When tetragonal Sn2NiCuAg4 in P-4m2 is calculated with PET-OMat-S (machine-learned potential), the frequency of the lowest Γ-point optical mode (negative values denote imaginary frequencies) is 52.39 cm-1. When MnP-type PdGe in Pnma is calculated with GGA-PBEsol, the frequency of the lowest Γ-point optical mode (negative values denote imaginary frequencies) is 87.32 cm-1. We ran PET-OMat-S (machine-learned potential) on trigonal Al6AgCo3Ir2 in P-3m1 and found that its frequency of the lowest Γ-point optical mode (negative values denote imaginary frequencies) is 71.03 cm-1. When tetragonal Pd6CoMn in P4/mmm is calculated with MACE-MPA-0 (machine-learned potential), the frequency of the lowest Γ-point optical mode (negative values denote imaginary frequencies) is 90.91 cm-1. We ran PET-OMAD-S (machine-learned potential) on trigonal ordered GaP0.5As0.5 in P3m1 and found that its frequency of the lowest Γ-point optical mode (negative values denote imaginary frequencies) is 60.16 cm-1. When hexagonal ThSi in P6_3/mmc is calculated with GGA-PBEsol, the frequency of the lowest Γ-point optical mode (negative values denote imaginary frequencies) is 44.65 cm-1. When hexagonal CuMgO2 in P-6m2 is calculated with MACE-MPA-0 (machine-learned potential), the frequency of the lowest Γ-point optical mode (negative values denote imaginary frequencies) is 172.1 cm-1. When orthorhombic IrTaO4 in Cmmm is calculated with CHGNet 0.3.0 (machine-learned potential), the frequency of the lowest Γ-point optical mode (negative values denote imaginary frequencies) is 36.77 cm-1. We ran rigid-ion Morse (force field) on orthorhombic ordered Ge0.5Si0.5O2 in Cmmm (uniaxial strain ∥ [010]: +2%) and found that its frequency of the lowest Γ-point optical mode (negative values denote imaginary frequencies) is 180.3 cm-1. We ran SevenNet-l3i5 (machine-learned potential) on MoPt2Ni3Si6 in P4mm and found that its frequency of the lowest Γ-point optical mode (negative values denote imaginary frequencies) is 56.73 cm-1. When a sheet of PtSe2 (+0.5% uniaxial strain in its plane, at right angles to a shortest lattice vector) is calculated with PET-OMAD-S (machine-learned potential), the frequency of the lowest Γ-point optical mode (negative values denote imaginary frequencies) is 177.4 cm-1. We ran PET-OMat-S (machine-learned potential) on RuCoNi2Si8 in Cm and found that its frequency of the lowest Γ-point optical mode (negative values denote imaginary frequencies) is 89.51 cm-1. We ran DFT-LDA on 2H-WSe2 in P6_3/mmc ((0001)-plane biaxial strain: +0.5%) and found that its frequency of the lowest Γ-point optical mode (negative values denote imaginary frequencies) is 24.49 cm-1, its mean electronic dielectric constant ε_∞ is 12.93 and its mean long-wavelength refractive index is 3.596. When unstrained WSe2 (P63/mmc) is measured, the refractive index is 4.5. When wurtzite AlN is calculated with revPBE, the frequency of the lowest Γ-point optical mode (negative values denote imaginary frequencies) is 236.7 cm-1, the mean electronic dielectric constant ε_∞ is 4.555, the mean long-wavelength refractive index is 2.134 and the birefringence Δn (n_e − n_o) is 0.051. Experiment gives it an electronic permittivity of 4.6 and a refractive index of 2.15 (wurtzite, 300 K, infrared). When MoSeTe in P-6m2 (-2% biaxial strain in the (0001) plane) is calculated with rev-vdW-DF2, the frequency of the lowest Γ-point optical mode (negative values denote imaginary frequencies) is 26.90 cm-1. We ran SevenNet-0 (machine-learned potential) on monoclinic NbZrHf2N4 in P2/m and found that its frequency of the lowest Γ-point optical mode (negative values denote imaginary frequencies) is -42.86 cm-1.